{"formula": "CrMoSi4", "sg": "#65", "xc": "DFT-r2SCAN", "net magnetization [μB per atom]": 0.0}
{"formula": "Sr3NiO4", "sg": "I-43m", "xc": "r2SCAN+U", "volume [Å^3/atom]": 15}
{"formula": "stannite Cu2CdSnSe4", "sg": "I-42m", "measured": "band gap 0.96 eV (tetragonal)", "xc": "DFT-r2SCAN", "theoretical band gap Eg [eV]": 0.0}
{"formula": "Mo4Fe3Si5", "sg": "Amm2", "xc": "DFT-r2SCAN", "bulk modulus K [GPa]": 237}
{"formula": "Cu4HfMg", "sg": "#216", "xc": "DFT-r2SCAN", "net magnetization [μB per atom]": 0.0}
{"formula": "Mn9Ni3O16", "sg": "#1", "xc": "r2SCAN+U", "volume [Å^3/atom]": 11}
{"formula": "ordered FeGe0.5Si0.5", "sg": "#4", "xc": "DFT-r2SCAN", "bulk modulus K [GPa]": 156}
{"formula": "GaIn2FeCoO7", "sg": "#186", "xc": "r2SCAN+U", "E(lowest collinear) − E(spin spiral) [meV per magnetic atom]": 7.3, "turn angle per unit length of the magnetic spiral [° per nm]": 720, "spin-spiral period [Å]": 5, "deviation from collinearity of the nearest mutually rotated spins in the spin spiral [°]": 60}
{"formula": "RuBiO5", "sg": "#15", "xc": "r2SCAN+rVV10", "heat of formation [eV/atom]": -0.9}
{"formula": "BiTa7P", "sg": "#8", "xc": "r2SCAN+rVV10", "volume [Å^3/atom]": 19}
{"formula": "Li2Hf2IrPtAlSn", "sg": "R3m", "xc": "DFT-r2SCAN", "net magnetization [μB per atom]": 0.0}
{"formula": "Fe16Nb15Sb16", "sg": "#217", "xc": "DFT-PBEsol", "remark": "the magnetic order is undecided", "net magnetization [μB per atom]": 0.0}
{"formula": "AlSc2Cu5F24", "sg": "#10", "xc": "r2SCAN+U", "theoretical band gap Eg [eV]": 2.0}
{"formula": "Ni3P2O8", "sg": "#166", "xc": "r2SCANh", "net magnetization [μB per atom]": 0.0}
{"formula": "K3Ti2NH3OF15", "sg": "P1", "xc": "DFT-r2SCAN", "bulk modulus K [GPa]": 9}
{"formula": "V2Fe4BeSi", "sg": "P4/mmm", "case": "(001) surface, no spin", "xc": "DFT-PBEsol", "surface energy γ [J m⁻²]": 3.8}
{"formula": "calcium ferrite-type TiCrNaO4", "xc": "r2SCAN+U", "bulk modulus K [GPa]": 156}
{"formula": "ZnMoN2", "sg": "P63mc", "xc": "DFT-r2SCAN", "volume [Å^3/atom]": 10}
{"formula": "Pd5CoNb2", "sg": "#115", "xc": "DFT-r2SCAN", "bulk modulus K [GPa]": 206}
{"formula": "CrMn2O6", "sg": "#136", "xc": "DFT-r2SCAN", "heat of formation [eV/atom]": -2.1}
{"formula": "Li7MgMn6S7Br7", "sg": "P3", "xc": "r2SCAN+U+rVV10", "shear modulus G [GPa]": 12, "E-modulus [GPa]": 32}
{"formula": "W3Sr", "sg": "#63", "xc": "DFT-r2SCAN", "volume [Å^3/atom]": 27}
{"formula": "GaY2LaO6", "sg": "#47", "xc": "DFT-r2SCAN", "net magnetization [μB per atom]": 0.0}
{"formula": "Sn3In5Nb4", "sg": "#38", "xc": "DFT-r2SCAN", "volumetric mass density [g/cm³]": 7.39, "atomization energy per atom [eV/atom]": 4.01, "electronic density of states at the Fermi level N(EF) [per eV per atom]": 0.266}